Calculated properties

Q: What does DFT (LDA) give for tetragonal CeFeGe₃ (cerium iron germanide) in #107 (pressure: 2.5 GPa) (remark: doubtful: the average over energy may be far from the value at the Fermi level itself, and can even change the other way)?
A: The density of states within about 0.2 eV of the Fermi level is 1.002 states/eV per atom.

Task: estimate the PET-OMAD-S (machine-learned potential) result for tetragonal intermetallic BaMgIn₃ in #107.
Answer: lowest optical phonon at the zone centre (negative if imaginary) 43.63 cm⁻¹